Calculations on Al<sub>2</sub>Ni<sub>2</sub>Ru<sub>3</sub>Ti<sub>3</sub> [Amm2, no. 38] with PET-OMat-S (machine-learned potential) yield a min. optical phonon freq. at Γ (imag. as negative) of 89.04 1/cm.

With PET-OMat-S (machine-learned potential), we obtain for InZn<sub>2</sub>Au<sub>2</sub> [I4/mmm, no. 139] a min. optical phonon freq. at Γ (imag. as negative) of 51.17 1/cm.